Computed values

[r2SCAN meta-GGA] trigonal Ga₂PN (P3m1) (remark: doubtful: it includes the strain energy of another functional's geometry): energy of mixing from GaN and GaP in the P63mc structure = 292.1 meV/atom